{"compound": "K2Sr2PbO5", "space_group": "P-1", "method": "a learned potential, quasi-harmonic to first order, on a structure that the potential relaxed and DFT didn't", "mean linear thermal expansion at 300 K by a learned potential [10⁻⁶/K]": 13.7, "mean linear thermal expansion from 300 to 1000 K by a learned potential [10⁻⁶/K]": 14.9, "mean Grüneisen parameter at 300 K by a learned potential": 1.43, "thermal pressure coefficient at 300 K by a learned potential [MPa/K]": 3.15}
{"compound": "YInSb2O8", "space_group": "P2/c", "method": "DFT-HSE06", "volume [Å³ per atom]": 12.5}
{"compound": "Zr6CoSb2", "space_group": "P-62m", "method": "DFT-r2SCAN", "resistivity at 300 K [μΩ cm]": 57.2}
{"compound": "lead hexafluorozirconate (PbZrF6)", "space_group": "P2/c", "method": "r2SCAN+rVV10", "theoretical band gap [eV]": 5.62}